w-aluminium nitride, Ga–N defect pair (Ga_Al–Nᵢ), charge +2, spin 1/2, about C1 symmetry, nucleus: Al with 4 N at 1.83 to 2.00 Å, 2.48 Å from the atom with the most spin; r2SCAN on HSE06 geometries (remark: the isotropic part lacks core polarization); a_iso(²⁷Al) 31.3 MHz; ²⁷Al anisotropic hyperfine constant b (A∥ = a + 2b) 5.06 MHz
α-Al2O3 (R-3c), La on Al's site next to a vacancy of O, charge +1, spin 1/2, about C1 symmetry, nucleus: Al with 5 O at 1.78 to 2.00 Å, 2.94 Å from the atom with the most spin; r2SCAN on HSE06 geometries (remark: the isotropic part lacks core polarization); a_iso(²⁷Al) 85.2 MHz; ²⁷Al anisotropic hyperfine constant b (A∥ = a + 2b) 10.5 MHz